Computed values

| Compound | System | Theory | Remark | Result |
|---|---|---|---|---|
| Ir(111) slab with a p(2×2) array of O adatoms in threefold fcc positions (¼ monolayer) | surface Ir atom (bonded to 9 Ir, and to O of the adsorbate; 1.2 Å below the adsorbate-free surface's top heavy atom) beside intact adsorbed EtOH, adsorbate coverage of 0.98 per nm² | r²SCAN on r²SCAN+rVV10 geometries | - | Bader charge of Ir (ground state) 0.13 e; Bader charge of Ir (with the core hole, counting its charge) -0.04 e |
| reaction Ir(Me-amd)* → Ir(CH3NC(CH2)NCH3)* + H* on Si-terminated IrSi(011) (axes b < a < c) | Me-amd: N,N'-dimethylacetamidinate | optB88-vdW//rev-vdW-DF2 | the same calculation in rev-vdW-DF2 missed its lab check | activation barrier from the adsorbed reactant 1.26 eV |